DFT results

amorphous-phase InGaZnO4, O atom (bonded to 1 In, 1 Ga and 1 Zn; to 1 In, 1 Ga and 2 Zn without the defect; 3.67 Å from the defect) at an O vacancy (charge +2; the missing O was bonded to 1 In, 1 Ga and 1 Zn; nearest metals In at 2.2 Å, Ga at 2.4 Å, Zn at 2.7 Å, Zn at 2.8 Å and In at 3.2 Å) by LAK on r2SCAN geometries (remark: such values missed their lab check; a learned potential made the glass) → ¹⁷O C_Q 4.67 MHz